{"compound": "RuAl with 5% Re for Ru", "method": "VASP (PBEsol), unrelaxed", "APB energy on the glide plane [mJ/m²]": 816, "anti-phase boundary (APB) energy on the cross-slip plane [mJ/m²]": 1127, "relative lattice constant change Δa/a due to the solute [%]": 0.223}